First-principles data

first saddle point along the reaction coordinate for Sn–O cleavage by HF2⁻ in water (SnO2 modeled as a Sn(OH)3-OSn(OH)3 cluster), 4 further explicit waters, etchant at 1 mol/L, a path on which the metal first binds the new group; at this point: Sn-F forms and H transfer / ωB97M-V/SMD//B3LYP-D4 / Wiberg bond order (WBO) of the tin–oxygen bond to the leaving group: 0.39 / charge of the central Sn in Knizia's intrinsic atomic orbital scheme: 1.96 e / q_IAO(leaving O): -0.85 e / Wiberg index for the partially formed Sn-F bond: 0.04